Calculated properties

Calculations on Cd5HgS6 [P3m1] (on the lattice of Cd5HgSe6) with Stillinger-Weber (force field) (remark: without LO-TO splitting) yield a top zone-centre optical mode of 347 cm⁻¹.
Calculations on TaNbC [P3m1] (-1.2% uniaxial strain along [1-100]) with PET-OMAD-S (machine-learned potential) yield a ΔE vs. the undeformed cell of 1.837 meV per atom and a stress along the uniaxial loading direction (positive for tension) of -3.151 GPa.
Calculations on rhombohedral CHfNbSi [No. 160] with rSCAN yield a DOS within ~0.2 eV of EF of 0.682 states/eV per atom and an average Fermi velocity of 3.530 10⁵ m/s.
With MACE-MPA-0 (machine-learned potential), we obtain for tetragonal NbO₆Sn₂Ti [No. 123] a volume per atom of 13 Å³ per atom.
Calculations on monoclinic Ni₃PdSi₄ [No. 6] (biaxially strained by +3% in the (001) plane, cell otherwise fixed) with PBEsol yield a DOS within ~0.2 eV of EF of 0.272 states/eV per atom, a ΔE vs. the undeformed cell of 27.03 meV per atom and a mean in-plane stress (negative in compression) of 10.78 GPa.
With PBEsol, we obtain for tetragonal ordered Hf₀.₅Zr₀.₅O₂ [No. 88] a structural energy difference relative to the P21/c form of -30.41 meV per atom.
With LDA, we obtain for hexagonal AlB₅N₆ [No. 187] (under 1 GPa pressure) a volume per atom of 9 Å³ per atom.
Calculations on cubic perovskite calcium stannate with r2SCAN (remark: doubtful) yield an orientationally averaged effective hole mass (harmonic average) of 1.042 mₑ.
Calculations on tetragonal As₂In₃LiSe₂ [No. 115] with RPBE yield an effective mass of electrons of 0.07 mₑ.
Calculations on tetragonal ordered Sn₀.₁₂₅Ge₀.₁₂₅Si₀.₇₅ [No. 111] (+1.5% [110] uniaxial strain) with PBE yield a ΔE vs. the undeformed cell of 2.031 meV per atom and a stress along the uniaxial loading direction (positive for tension) of 1.942 GPa.
In experiments on unstrained InGaO3 (β-Ga2O3 type, C2/m), the band gap is 3.3 eV (approximate). Calculations on InGaO3 [R3c] (+1.6% biaxial strain in the (11-20) plane, other dimensions held) with HSE06@PBE yield a computed Eg of 3.0 eV.
With PBEsol, we obtain for hexagonal Au₂Sn [No. 194] an E_form of 0.0 eV/atom.